DFT results

Crystal & Symmetry & Case & Method & Remark & Density of states N(E) averaged over approximately EF ± 0.4 eV [states/eV per atom] \\
\hline
Cu1 O4 U1 & P2_1/c, monoclinic & - & DFT (PBEsol) & - & 0.397 \\
Mo2 Se6 Sn1 & Cm, monoclinic & - & DFT (r2SCAN) & - & 0.280 \\
Al4 In1 Rh5 & P4/mmm, tetragonal & Tl-for-Al substitution (Tl_Al) (site 1 of 2), 1 in 16 & rev-vdW-DF2 & - & 0.282 \\
As2 Ca1 Ru2 & I4/mmm, tetragonal & Sb-for-As substitution (Sb_As), 1 in 10 & LAK & - & 0.314 \\
Ge1 Pd4 Si3 & Pm, monoclinic & Sn-for-Si substitution (Sn_Si) (site 3 of 3), 1 in 12 & DFT (PBEsol) & - & 0.275 \\
IrRh2Al8 & P1 & neutral N interstitial, 33-atom cell & DFT (r2SCAN) & - & 0.279 \\
Hf2 N5 Ti2 V1 & R-3m, rhombohedral & P-for-N substitution (P_N) (next to 6 Hf), 20% P & DFT (r2SCAN) & - & 0.528 \\
Bi1 In1 Mg14 & P-6m2, hexagonal & neutral Mg vacancy (V_Mg) (next to 12 Mg), 48-atom cell & DFT (r2SCAN) & doubtful & 0.367 \\